Simulation summary

1. K1 P1 Zn1(11-20) (space group P6$_3$/mmc), 10.1 Å thick film: r²SCAN+rVV10 calculated band gap 1.63 eV
2. Fr1 Lu1 S2(11-20) (space group P6$_3$/mmc), 4.0 Å thick film: HSE06 calculated band gap 3.77 eV